{"formula": "rhombohedral LaAlO3", "sg": "No. 167", "measured": "formation enthalpy = -3588 kJ/mol for La2Al2O6, or -3.7185 eV/atom (298 K)", "xc": "MACE-MPA-0 (machine-learned potential)", "formation energy [eV per atom]": -3.47}
{"formula": "Ba2Sr2P2O", "sg": "No. 139", "xc": "SevenNet-l3i5 (machine-learned potential)", "formation energy [eV per atom]": -1.57}
{"formula": "ZrRhPdAl", "sg": "No. 119", "xc": "SCAN+rVV10", "remark": "doubtful: it includes the strain energy of another functional's geometry", "formation energy [eV per atom]": -0.99}
{"formula": "monoclinic VTe2", "sg": "No. 12", "case": "nanosheet, 1L nanosheet", "xc": "rMS-RPBEl", "remark": "doubtful: it includes the strain energy of another functional's geometry", "formation energy [eV per atom]": -0.40}
{"formula": "MnPt7Ge2", "sg": "No. 139", "xc": "r2SCAN meta-GGA", "formation energy [eV per atom]": -0.46}
{"formula": "Cr2Rh3", "sg": "No. 139", "xc": "GGA-PBEsol", "formation energy [eV per atom]": -0.08}
{"formula": "BiSe2", "sg": "No. 12", "xc": "r2SCAN+D3(BJ)", "formation energy [eV per atom]": -0.35}
{"formula": "ordered Cs0.5K1.5TeCl4I2", "sg": "No. 115", "xc": "GGA-PBEsol", "formation energy [eV per atom]": -1.18}
{"formula": "RhAl3", "sg": "No. 194", "xc": "optB86b-vdW", "remark": "doubtful: it includes the strain energy of another functional's geometry", "formation energy [eV per atom]": -0.62}
{"formula": "Cs2Rb2RhO4", "sg": "No. 8", "xc": "DFT-LDA", "remark": "doubtful: it includes the strain energy of another functional's geometry", "formation energy [eV per atom]": -1.30}
{"formula": "CsMgTlTe2", "sg": "C2/m", "xc": "AM05", "remark": "doubtful: it includes the strain energy of another functional's geometry", "formation energy [eV per atom]": -0.82}
{"formula": "BaZn2AlGe", "sg": "No. 107", "xc": "MACE-MPA-0 (machine-learned potential)", "formation energy [eV per atom]": -0.31}